First-principles data

Ti2TaW2N5 [P3m1]; MACE-MPA-0 (machine-learned potential); shear modulus (Hill average) 147.4 GPa; Young's modulus (Hill average) 388.8 GPa; elastic constant C11 603.6 GPa; elastic constant C12 241.4 GPa; elastic constant C13 209.1 GPa; elastic constant C33 699.7 GPa
cubic CrFe4Pd [No. 216]; MACE-MPA-0 (machine-learned potential); shear modulus (Hill average) 93.83 GPa; Young's modulus (Hill average) 242.7 GPa; elastic constant C11 294.9 GPa; elastic constant C12 146.5 GPa; elastic constant C44 109.8 GPa; Poisson's ratio (Hill average) 0.293
orthorhombic ordered K0.5Rb0.5AgO2 [No. 38]; PBEsol; shear modulus (Hill average) 13.78 GPa; Young's modulus (Hill average) 36.06 GPa; highest zone-centre vibration of the computed cell 589.8 cm⁻¹; energy of mixing from RbAgO2 and KAgO2 in the Cmcm structure 4.533 meV/atom; Poisson's ratio (Hill average) 0.308; longitudinal speed of sound in a polycrystal 3.441 km/s
triclinic In2Si4O11 [No. 2]; MACE-MPA-0+D3(BJ) (machine-learned potential); shear modulus (Hill average) 27.48 GPa; Young's modulus (Hill average) 73.44 GPa; Poisson's ratio (Hill average) 0.336
tetragonal AuCuIn2Se4 [No. 82]; PBEsol; shear modulus (Hill average) 16.42 GPa; Young's modulus (Hill average) 45.25 GPa; elastic constant C11 75.59 GPa; elastic constant C12 54.03 GPa; elastic constant C13 54.92 GPa; elastic constant C33 77.44 GPa
trigonal SrCdZn2Si2 [No. 164]; PET-OMat-S (machine-learned potential); shear modulus (Hill average) 14.14 GPa; Young's modulus (Hill average) 39.05 GPa; elastic constant C11 122.5 GPa; elastic constant C12 48.75 GPa; elastic constant C13 28.54 GPa; elastic constant C33 65.12 GPa
tetragonal CaTiIr2 [No. 123]; MACE-MPA-0 (machine-learned potential); shear modulus (Hill average) 51.92 GPa; Young's modulus (Hill average) 138.8 GPa; elastic constant C11 215.3 GPa; elastic constant C12 89.91 GPa; elastic constant C13 104.2 GPa; elastic constant C33 257.1 GPa
rhombohedral ordered In0.5Al2.5N2As [No. 146]; PET-OMAD-S (machine-learned potential); shear modulus (Hill average) 41.83 GPa; Young's modulus (Hill average) 110.5 GPa; elastic constant C11 193.2 GPa; elastic constant C12 86.54 GPa; elastic constant C13 53.55 GPa; elastic constant C33 161.4 GPa